DFT results

* tetragonal NbAl3 (space group No. 139), D0₂₂, uniaxial tension along [111], other stresses relaxed: DFT-r2SCAN (remark: past the first instability in r2SCAN) separation of the niobium–aluminum neighbours most extended by the load at 15% applied tensile strain 3.221 Å, separation of the niobium–aluminum neighbours most extended by the load at 17.5% applied tensile strain 3.279 Å, separation of the niobium–aluminum neighbours most extended by the load at 20% applied tensile strain 3.336 Å, separation of the niobium–aluminum neighbours most extended by the load at 22.5% applied tensile strain 3.394 Å, separation of the niobium–aluminum neighbours most extended by the load at 25% applied tensile strain 3.451 Å, separation of the niobium–aluminum neighbours most extended by the load at 27.5% applied tensile strain 3.510 Å